PBE gives HfGeN2 [P4/mmm] an elastic constant C13 of 106.9 GPa, an elastic constant C33 of 355.8 GPa, an elastic constant C44 of 54.35 GPa, a Poisson's ratio (Hill average) of 0.311, a longitudinal speed of sound in a polycrystal of 5.554 km/s and a transverse speed of sound in a polycrystal of 2.907 km/s.

PET-OMat-S (machine-learned potential) gives ordered Al₀.₅Ga₀.₅P₀.₅As₀.₅ [P4̄m2] a volume of 22.2 Å³ per atom.